Simulation summary

| crystal | symmetry | system | functional | remark | result | observed |
|---|---|---|---|---|---|---|
| Ir2Cu | No. 164 | - | DFT-r2SCAN | - | theoretical band gap 0.0 eV | - |
| Ta3Be2 | No. 127 | - | DFT-r2SCAN | - | energy of formation -0.2 eV/atom | - |
| IrVO5 | No. 15 | - | r2SCAN+U, with independent particles | - | film's extinction coefficient k at 248 nm 1.31; film's refractive index n at 248 nm 2.16 | - |
| CuAu-ordered GaAlAs2 | P-4m2 | - | DFT-r2SCAN | - | shear modulus 46 GPa; Young's modulus 115 GPa | - |
| Sn3SbTe2 | No. 62 | - | DFT-HSE06 | - | theoretical band gap 0.0 eV | - |
| InTe5 | No. 8 | - | r2SCAN+rVV10 | - | energy of formation -0.1 eV/atom | - |
| Li3VO4 | Pmn21 | - | r2SCAN+rVV10 | - | energy of formation -2.6 eV/atom | - |
| silver sulfide | No. 63 | - | HSEsol | - | energy of formation -0.1 eV/atom | Ag2S (β, acanthite, P21/c): formation enthalpy = -7.6 kcal/mol |
| NbI3Cl | C2/m | temperature: 300, mass of: Cl, mass: 126.9 | Boltzmann equation in r2SCAN+rVV10, with Cl's mass set to 126.9 | - | mean lattice thermal conductivity at 300 K by the Boltzmann equation in r2SCAN, with one element's mass changed 1.35 W/(m K); lattice thermal conductivity in its best direction at 300 K by the Boltzmann equation in r2SCAN, with one element's mass changed 3.08 W/(m K); lattice thermal conductivity in its worst direction at 300 K by the Boltzmann equation in r2SCAN, with one element's mass changed 0.39 W/(m K); ratio of the best direction's lattice thermal conductivity to the worst's at 300 K by the Boltzmann equation in r2SCAN, with one element's mass changed 7.86; mean lattice thermal conductivity with one isotope of each element at 300 K by the Boltzmann equation in r2SCAN, with one element's mass changed 1.36 W/(m K); mean width of the phonons, as a share of their frequency, at 300 K by the Boltzmann equation in r2SCAN, with one element's mass changed 2.74 % | - |
| Ca2RuIrO6 | No. 14 | gap: HSE06, wavelength: 248, period: 100, width: 30, height: 150 | r2SCAN, with independent particles | - | film's refractive index n at 248 nm 2.06; film's extinction coefficient k at 248 nm 1.00 | - |
| Cd3PI3 | No. 36 | - | DFT-r2SCAN | - | energy of formation -0.5 eV/atom | - |
| Zn4BeS5 | No. 82 | - | r2SCAN+rVV10 | - | volume 18 Å³/atom | - |
| La3Cu3Bi4 | No. 220 | - | DFT-HSE06 | - | theoretical band gap 0.5 eV | - |
| Sc3AsS2 | Immm | - | anisotropic Eliashberg theory in r2SCAN | - | superconducting temperature by anisotropic Eliashberg theory in r2SCAN, with any correction for spin-orbit coupling 0.7 K | - |
| Sc2HCl2 | C2/m | - | DFT-r2SCAN | - | contrast of the reflectance between polarisations at 633 nm 14 points; mean ε2 of the transitions between bands from 800 to 2500 nm 4.1; mean absorption of a small sphere in water from 700 to 1350 nm 5.0 μm² per μm³; mean absorption of a small sphere in water from 400 to 700 nm 24.7 μm² per μm³ | - |
| Ti2SnO6 | No. 162 | - | r2SCAN+rVV10 | - | mean energy of the longitudinal polar phonons 84 meV | - |
| Ca3Ni4Sn4 | No. 217 | - | DFT-r2SCAN | - | volume 21 Å³/atom | - |
| LaZn5 | No. 191 | (11-21) surface | DFT-r2SCAN | - | surface energy 1.1 J/m2 | - |
| Zn3Ta2O8 | C2/c | - | DFT-HSE06 | - | energy of formation -2.3 eV/atom | - |
| Ca4Ta2O9 | No. 165 | - | DFT-r2SCAN | without LO-TO splitting | top optical phonon 774 cm-1 | - |
| Fe5B2 | C2/c | (20-1) surface | DFT-r2SCAN | - | surface energy 2.5 J/m2 | - |
| HgGa4Sb4Te | No. 8 | (010) surface | r2SCAN+rVV10 | - | surface energy 0.6 J/m2 | - |
| Zn4TeSe3 | P-43m | - | DFT-r2SCAN | - | net moment 0.0 μB/atom | - |
| Hf3ZrN | No. 6 | (11-1) surface | DFT-r2SCAN | - | surface energy 2.0 J/m2 | - |